Simulation summary

With HSE, we obtain for ordered YCuSnSe₂.₅S₀.₅ (P1) (remark: doubtful: it includes the strain energy of another functional's geometry) an energy of mixing from YCuSnS3 and YCuSnSe3 in the Ama2 structure of 5.055 meV/atom.